First-principles data

Fe₁₀Si₃Te₃ (P2₁/m) | DFT (r2SCAN) (remark: the magnetic order is undecided) | magnetic moment: 0.00 μB/atom
MgTiTeO6 (P42nm) | hybrid DFT (HSE06) | calculated least direct gap: 3.62 eV | calculated band gap with spin-orbit coupling: 3.62 eV
NaY12Zr2MoO24 (R-3) | DFT (r2SCAN) | volume: 14.5 Å³/atom
Pt₂Ni₃Fe (Cmmm) | DFT (r2SCAN) | magnetic moment: 1.06 μB/atom
Re₂V₂TaHf (Imm2) | DFT (r2SCAN) | volume: 16.0 Å³/atom
NiCoSi₂ (P2₁/m) | DFT (r2SCAN) | formation energy: -0.45 eV/atom
NaZrIr5Si2 (P4/mmm) | DFT (r2SCAN) | bulk modulus: 163 GPa
NiThH₃ (Cmcm) | DFT (r2SCAN) | volume: 10.4 Å³/atom
Ta₂Hf₂O₉ (Ima2) | DD-r2SCANH with spin-orbit coupling | excess of the least direct gap over the band gap by DD-r2SCANH: 0.05 eV
In3Hf6N4 (P-6m2) | DFT (r2SCAN) | volume: 15.8 Å³/atom
Sc₄Hf₃Zr₂C₆N₂HF (R3m) | DFT (r2SCAN) | mean surface energy of the equilibrium shape: 0.62 J/m² | share of the equilibrium shape on its main form of face: 73 % | flatness of the equilibrium shape: 6.34 | elongation of the equilibrium shape: 1 | sphericity of the equilibrium shape: 0.52 | formation energy of a 5 nm particle: -1.330 eV per atom
MnAg₇O₁₂(111) surface (F4̄3m), ISPIN = 1 | DFT (r2SCAN) | surface energy: 0.56 J/m2